Simulation summary

When La4SnPb3O4 (space group I4mm) is calculated with rev-vdW-DF2 (remark: doubtful), the DOS near E_F (about ±0.4 eV) is 0.277 states/eV per atom.
When N substituting for C in Hf2ZrC2 (space group R-3m) (1 in 14) is calculated with optB86b-vdW, the DOS near E_F (about ±0.4 eV) is 0.499 states/eV per atom.
When a neutral C antisite on the Si site (C_Si) (site 4 of 4) in TaSi2C3 (space group Cm) (36-atom simulation cell) is calculated with r2SCAN+SOC, the DOS near E_F (about ±0.4 eV) is 0.222 states/eV per atom.
When Sc2PAs (space group P4/mmm) is calculated with AM05, the DOS near E_F (about ±0.4 eV) is 0.146 states/eV per atom.